Computed values

formula & space group & case & method & remark & result \\
\hline
LaScB2O6 & R-3 & under uniaxial strain of -0.75% in the [11-20] direction & r2SCAN & doubtful & reciprocal of the direction-averaged inverse hole effective mass 1.878 m_0 \\
InGa3Al2P6 & Pm & - & r2SCAN & - & reciprocal of the direction-averaged inverse hole effective mass 0.405 m_0 \\
YSc3InN5 & Cm & under biaxial strain of -1% in the (010) plane & PBEsol & - & reciprocal of the direction-averaged inverse hole effective mass 0.583 m_0; total energy per atom referenced to zero strain 3.378 meV/atom; ⟨σ_∥⟩ (tension positive) -4.321 GPa \\
cubic lead hafnium oxide & Pm-3m & under an applied pressure of 6 GPa & PBE & doubtful & reciprocal of the direction-averaged inverse hole effective mass 0.472 m_0 \\